Calculated properties

Co13Pt3 (P-6m2) by DFT-r2SCAN → D(E<sub>F</sub>) 0.82 per eV per atom
triclinic Pt<sub>5</sub>Ge (P-1) by DFT-r2SCAN → D(E<sub>F</sub>) 0.78 per eV per atom
monoclinic CsNiPaSe<sub>3</sub> (P2<sub>1</sub>/m) by r2SCAN+rVV10 → D(E<sub>F</sub>) 0.32 per eV per atom
tetragonal Ta<sub>8</sub>N (P4<sub>2</sub>/mnm) by DFT-r2SCAN → D(E<sub>F</sub>) 0.71 per eV per atom
orthorhombic CoNiP<sub>2</sub> (Pmc2<sub>1</sub>) by DFT-r2SCAN → D(E<sub>F</sub>) 0.47 per eV per atom
monoclinic LaY<sub>5</sub>Te<sub>6</sub> (C2/m) by r2SCAN+rVV10 → D(E<sub>F</sub>) 0.56 per eV per atom
rhombohedral Y<sub>8</sub>GeSi<sub>3</sub>Te<sub>4</sub> (R-3m) by r2SCAN+rVV10 → D(E<sub>F</sub>) 0.12 per eV per atom
orthorhombic SrFe<sub>2</sub>Sn<sub>2</sub> (Pmmn) by DFT-r2SCAN → D(E<sub>F</sub>) 0.57 per eV per atom
tetragonal LaIrGa<sub>2</sub>Al<sub>4</sub> (P4/mmm) by DFT-r2SCAN → D(E<sub>F</sub>) 0.29 per eV per atom
tetragonal Ti<sub>2</sub>PdPt<sub>2</sub> (P4/mbm) by DFT-r2SCAN → D(E<sub>F</sub>) 0.49 per eV per atom
tetragonal LaMg<sub>2</sub>SnN (P4/mmm) by DFT-r2SCAN → D(E<sub>F</sub>) 0.066 per eV per atom
rhombohedral Ba<sub>2</sub>AgAu<sub>6</sub>Si (R-3m) by DFT-r2SCAN → D(E<sub>F</sub>) 0.40 per eV per atom
rhombohedral Sc<sub>4</sub>ZnGaAl<sub>2</sub> (R-3m) by DFT-r2SCAN → D(E<sub>F</sub>) 0.42 per eV per atom
tetragonal Sc<sub>2</sub>Co (I4/mcm) by DFT-r2SCAN → D(E<sub>F</sub>) 0.97 per eV per atom
monoclinic Hf<sub>2</sub>Nb<sub>4</sub>Ga<sub>3</sub>C<sub>3</sub> (C2/c) by DFT-r2SCAN → D(E<sub>F</sub>) 0.29 per eV per atom
orthorhombic Hf<sub>5</sub>TiFe<sub>6</sub> (Immm) by DFT-r2SCAN → D(E<sub>F</sub>) 0.36 per eV per atom
tetragonal Mo<sub>4</sub>Cr (I4/m) by DFT-r2SCAN → D(E<sub>F</sub>) 0.40 per eV per atom
orthorhombic Y<sub>3</sub>Mg<sub>4</sub>Cu<sub>4</sub> (Immm) by DFT-r2SCAN → D(E<sub>F</sub>) 0.72 per eV per atom
MoCrPt6 (P4/mmm) by DFT-r2SCAN → D(E<sub>F</sub>) 0.71 per eV per atom
orthorhombic YbSeO<sub>4</sub> (Cmcm) by DFT-r2SCAN → D(E<sub>F</sub>) 0.50 per eV per atom
orthorhombic La<sub>4</sub>Te<sub>2</sub>S<sub>3</sub> (Cmce) by r2SCAN+rVV10 → D(E<sub>F</sub>) 0.24 per eV per atom
hexagonal Nb<sub>2</sub>AuGa<sub>3</sub> (P6<sub>3</sub>/mmc) by DFT-r2SCAN → D(E<sub>F</sub>) 0.23 per eV per atom
Y3MgPd12 (P4/mmm) by DFT-r2SCAN → D(E<sub>F</sub>) 0.65 per eV per atom
tetragonal Sc<sub>2</sub>Ga<sub>8</sub>Al (P4/mmm) by DFT-r2SCAN → D(E<sub>F</sub>) 0.29 per eV per atom
tetragonal Fe<sub>2</sub>CoNiN (P4/mmm) by DFT-r2SCAN → D(E<sub>F</sub>) 0.53 per eV per atom
hexagonal Ca<sub>5</sub>MnPb<sub>3</sub> (P6<sub>3</sub>/mcm) by DFT-r2SCAN → D(E<sub>F</sub>) 0.32 per eV per atom
cubic Mo<sub>3</sub>Mn (Pm-3n) by DFT-r2SCAN → D(E<sub>F</sub>) 0.91 per eV per atom
rhombohedral Ag<sub>2</sub>Au<sub>3</sub>F<sub>6</sub> (R-3c) by DFT-r2SCAN → D(E<sub>F</sub>) 0.41 per eV per atom
orthorhombic BaPt<sub>2</sub>Sn (Pnma) by DFT-r2SCAN → D(E<sub>F</sub>) 0.51 per eV per atom
Ti4NiSi (P4/mcc) by DFT-r2SCAN → D(E<sub>F</sub>) 0.80 per eV per atom
triclinic AgTi<sub>2</sub>Te<sub>4</sub> (P-1) by r2SCAN+rVV10 → D(E<sub>F</sub>) 0.18 per eV per atom
tetragonal ordered In<sub>0.125</sub>Ga<sub>0.75</sub>Al<sub>0.125</sub> (P4/mmm) by DFT-r2SCAN → D(E<sub>F</sub>) 0.36 per eV per atom